First-principles data

Si–N bond cleavage by aqueous OH⁻ in the silicon nitride cluster model Si(OH)₃-NHSi(OH)₃, 3 additional explicit water molecules, 1 M etchant, associative mechanism / PBE0-D3(BJ)/SMD//B3LYP-D4 (remark: this method missed its lab check) / ΔG(separated reactants → reactant complex) at 25 °C: -19.5 kJ/mol / free energy of TS1 (Si–O formation with H transfer) relative to the isolated reactants at 25 °C: 32.1 kJ/mol / free-energy difference at 25 °C (first intermediate, an adduct, minus separated reactants): 6.6 kJ/mol / ΔG(separated reactants → TS2) at 25 °C (H transfer): 28.3 kJ/mol / ΔG of the second intermediate vs. separated reactants (adduct, 25 °C): -10.4 kJ/mol / G(TS3, Si-N breaking) − ΣG(isolated reactants) at 25 °C: -8.1 kJ/mol
aqueous-phase reaction of HF₂⁻ with Ge(GeH₃)(OH)₂-GeH₃ (Ge cluster model) that breaks the Ge-Ge bond, 3 additional explicit water molecules, 1 M etchant, associative mechanism / ωB97M-V/C-PCM//B3LYP-D4 (remark: this method missed its lab check) / ΔG(separated reactants → reactant complex) at 25 °C: 14.4 kJ/mol / ΔG of TS1 for Ge-F bond formation at 25 °C with respect to the separate reactants: 49.7 kJ/mol / ΔG of the adduct intermediate with respect to the separate reactants at 25 °C: 37.9 kJ/mol / free-energy change at 25 °C on going from the separated reactants to the second transition state (in which Ge–Ge breaks and H is transferred): 128.5 kJ/mol / Gibbs free energy of the product complex relative to the separated reactants at 25 °C: 4.3 kJ/mol
the aqueous cleavage of the Si-N bond of Si(NH2)3-NHCH3 (a cluster model of SiCN) by H3PO4, 3 further explicit waters, etchant at 1 mol/L, associative path / PBE0-D3(BJ)/SMD//B3LYP-D4 (remark: this method missed its lab check) / ΔG(separated reactants → reactant complex) at 25 °C: -39.0 kJ/mol / free energy of TS1 (Si–O formation with H transfer) relative to the isolated reactants at 25 °C: -12.3 kJ/mol / free-energy difference at 25 °C (first intermediate, an adduct, minus separated reactants): -96.4 kJ/mol / ΔG(separated reactants → TS2) at 25 °C (H transfer): -73.4 kJ/mol / ΔG of the second intermediate vs. separated reactants (adduct, 25 °C): -78.8 kJ/mol / G(TS3, Si-O forming) − G(separated reactants) at 25 °C: -55.5 kJ/mol
reaction of Si(OH)₃-OH with HF in water that breaks the Si-O bond, no further explicit waters, etchant at 1 mol/L, associative path / ωB97M-V/C-PCM//B3LYP-D4 (remark: this method missed its lab check) / ΔG(separated reactants → reactant complex) at 25 °C: 5.2 kJ/mol / free energy of TS1 (Si–F formation with H transfer) relative to the isolated reactants at 25 °C: 99.3 kJ/mol / ΔG of the adduct intermediate with respect to the separate reactants at 25 °C: 8.1 kJ/mol / Gibbs free energy of the product complex relative to the separated reactants at 25 °C: -30.1 kJ/mol